Calculated properties

| compound | symmetry | system | method | result |
|---|---|---|---|---|
| Cs4PtO4 | I4/m, no. 87 | (100) surface plane, 8.5 Å thin film | r2SCAN meta-GGA | surface energy 0.37 J/m2 |
| LaZrSi | P4/nmm, no. 129 | - | DFT (PBEsol) | lowest optical phonon at the zone centre (negative if imaginary) 72.96 cm⁻¹ |